| Compound | Space group | System | Method | Result |
|---|---|---|---|---|
| ordered Cd0.75Hg0.25Se | Pmn21 | Se-site As (site 1 of 3), 1-in-16 replacement | r²SCAN | a-axis lattice constant 8.649 angstrom; unit-cell parameter b 7.515 angstrom; lattice parameter c 7.134 angstrom; ⟨d⟩ from the doped site to its 4 NNs 2.580 angstrom; change in average atomic volume -0.218 % |
| Yb4As3 | I-43d | neutral Yb vacancy, 28-atom cell, As-rich | PET-OMat-S (machine-learned potential) | ΔEf -1.38 eV |
| NiAgCu4Al2 | R3m | neutral Al-on-Cu antisite (next to 3 Ag, 6 Al, 2 Cu and 3 Ni), 32-atom cell, from the pure elements | r²SCAN+rVV10 | ΔEf -0.64 eV |
| MgTa2Pd9 | P4/mmm | - | r²SCAN | average DOS within approximately ±0.4 eV of the Fermi level 0.445 states/eV per atom |